Computed values

| Crystal | System | Functional | Remark | Result |
|---|---|---|---|---|
| SiO2(101) (α-cristobalite, 4.9 single silanols/nm²) | band of the symmetric C-H stretch of CH2 bonded to two C (one mode per cell) at the reacting site before the step O-Ru(EtCp)* + N2H4 → O-Ru(NHNH2)* + EtCpH (earlier: Ru(EtCp)(dmpd) binds at O-H and loses dmpd as Hdmpd; dmpd = 2,4-dimethylpentadienyl), cell area 1.6 nm² | DFT (PBEsol) | another conformer than in r2SCAN+rVV10 | mean length of the stretching bonds 1.109 Å |
| OH-covered monoclinic HfO2(-111) (2.3 terminal OH nm⁻², 2.3 bridging OH nm⁻²) | band of the O-H stretch of hydrogen-bonded OH bonded to two Hf (the lower in wavenumber of 2 such; one mode per cell) at the reacting site before the step O-H* + O-MoO2Cl* → (O)2MoO2* + HCl (earlier: MoO2Cl2 binds at O-H and loses Cl as HCl), cell area 1.3 nm² | rev-vdW-DF2 | other bonds also changed, which the equation doesn't show | mean length of the stretching bonds 1.005 Å |
| amorphous InGaZnO4 with 6.9 OH/nm² | band of the O-H stretch of weakly hydrogen-bonded OH bonded to Ga (one mode per cell) at the reacting site before the step O-H* + AlMe3 → O-AlMe2* + CH4, cell area 1.2 nm² | r2SCAN+rVV10 | one small patch, and a learned potential made the glass | mean length of the stretching bonds 0.969 Å; Cartesian force constant between the bond's two atoms (along the bond) 47.1 eV/Å²; hydrogen-bond length from H to O 2.21 Å |
| clean (2 × 1) Ge(001) surface | band of the Ge-P stretch of PH2 bonded to Ge (one mode per cell) at the reacting site after the step PH3(g) → PH2* + H* (at the two atoms of one dimer (bare Ge and bare Ge)), cell area 2.6 nm² | rev-vdW-DF2 | the product may have lower forms | mean length of the stretching bonds 2.367 Å |
| Si(111) with 100% of its topmost atoms present as Si–H (one H each) | band of the Hf-N stretch of N bonded to two C and Hf (mixed with the rock of CH3 bonded to C; 2 modes per cell) at the reacting site after the step Si-H* + Hf(NEtMe)4 → Si-Hf(NEtMe)3* + HNEtMe, cell area 1.2 nm² | rev-vdW-DF2 | the product may have lower forms | mean length of the stretching bonds 2.021 Å |